{"formula": "sidorenkite (Na3MnCO7P)", "experimental value": "density = 2.9 g/cm³ (sidorenkite)", "xc": "r2SCAN+U", "shear modulus μ [GPa]": 20.8, "Young's modulus E [GPa]": 56.5, "transverse contraction ratio": 0.36, "ρ [g/cm3]": 3.00, "bulk modulus [GPa]": 63.5, "universal anisotropy factor AU": 7.1}
{"formula": "Cs2Cu2PdBr6", "sg": "C2/m", "xc": "r2SCAN+rVV10 shifted to the HSE06 gap", "zero-frequency electronic refractive index": 2.18, "ε_inf": 4.75, "real refractive index (589 nm)": 2.87, "birefringence in the long-wavelength limit": 0.529, "Δn(589 nm)": 1.648, "optical absorption edge at 1 μm⁻¹ (direct transitions only) [eV]": 1.82}
{"formula": "ZnCdSeS", "sg": "P3m1", "xc": "r2SCAN", "effective mass of holes in the a–b plane [m₀]": 0.88, "mh* along c [m₀]": 1.6}
{"formula": "Cu3IrLa2", "sg": "Fmmm", "xc": "r2SCAN", "spectral reflectance R(λ) at 450 nm [%]": 51, "spectral reflectance R(λ) at 550 nm [%]": 51, "spectral reflectance R(λ) at 633 nm [%]": 54, "spectral reflectance R(λ) at 650 nm [%]": 54}